Calculated properties

[DFT (r2SCAN)] K2TeS2 in #36: formation energy = -0.99 eV per atom